DFT results

Compound; Symmetry; Case; Method; Remark; Result
tetragonal CuInSe4Zn2; I-42m; -; r²SCAN; -; lattice thermal conductivity along the most conductive direction at room temperature (BTE, r2SCAN) 8.27 W m⁻¹ K⁻¹
Sr2Y3Te6; C2/m; (131) surface; r2SCAN+rVV10; -; specific surface energy 0.5 J m-2
orthorhombic MgN5Ti4; Immm; -; r2SCAN, from the optical spectrum; -; plasma frequency of the conduction electrons 5.10 eV
rhombohedral AlAsO3; R-3; -; Boltzmann equation in r2SCAN+rVV10; relaxed again to a c axis 15% shorter than its try's; wave-like tunneling fraction of the lattice thermal conductivity at room temperature from the Boltzmann transport equation with r2SCAN 0.94 %
RbSH; P21/m; -; r²SCAN; -; "ρ 2.47 g cm⁻³; formation energy with respect to competing phases -151 meV per atom; cohesive energy 2.92 eV atom⁻¹"
monoclinic Sc2Si2Tc; C2/m; -; r²SCAN; -; "ρ 4.63 g cm⁻³; formation energy with respect to competing phases 16 meV per atom; cohesive energy 5.53 eV atom⁻¹; density of states at the Fermi level 0.45 per eV per atom"
rhombohedral HfMgN2; R-3m; -; r²SCAN; -; "modulus of elasticity in shear 144 GPa; Young's modulus 347 GPa"
orthorhombic Ca3O6V; Cmc21; -; r2SCAN, with HSE06's ε∞; -; "highest phonon frequency at Γ with the non-analytical term correction 887 cm⁻¹; Δn(0) 1.17"
orthorhombic BaCuS3Sm; Cmcm; -; DD-r2SCANH; 4f levels left out; excess of the smallest direct bandgap over the fundamental bandgap at the DD-r2SCANH level 0.23 eV
tetragonal Cd3Ti4(107) surface; I4/mmm; -; r²SCAN; -; specific surface energy 1.5 J m-2
ZnMoO4; P2/c; -; Slack's formula on r2SCAN+U's elastic constants; -; phonon thermal conductivity at room temperature (Slack model) 1.7 W m⁻¹ K⁻¹
PbInO2; R-3m; -; r²SCAN; -; "ρ 8.84 g cm⁻³; formation energy with respect to competing phases 77 meV per atom; cohesive energy 4.12 eV atom⁻¹; density of states at the Fermi level 0.10 per eV per atom"
orthorhombic Cu2SeSiTe2; Cmc21; -; r²SCAN; -; "ρ 5.61 g cm⁻³; formation energy with respect to competing phases 65 meV per atom; cohesive energy 3.41 eV atom⁻¹"
tetragonal AlCo4Mn3(101) surface; I4/mmm; -; r²SCAN; -; specific surface energy 2.6 J m-2
monoclinic S4V3; C2/m; -; r²SCAN; -; "maximum local moment m_max 1.84 μB; saturation magnetization 0.00 T; lowest energy among non-FM spin configurations, referenced to FM -107 meV per magnetic atom"
wolframite-type InNbO4; -; gap: HSE06, wavelength: 589, thickness: 500; r2SCAN with independent particles and HSE06's gap, at long wavelengths; -; "zero-frequency IPA refractive index n(0) 2.13; long-wavelength birefringence in the independent-particle approximation 0.084"